A surface Al atom (bonded to 3 N and F; 1.8 Å below the adsorbate-free surface's top heavy atom) beside intact adsorbed WF6 on AlN(0001), with three F for every four top Al atoms (coverage 1.00 per nm²) was studied in r2SCAN ΔSCF on r2SCAN+rVV10 geometries (remark: its lab check passed, but had no case like this; the slab has an unscreened polarization field; a bond of the surface opens), where its Al 2p3/2 final-state shift vs. the substrate line equals 0.28 eV.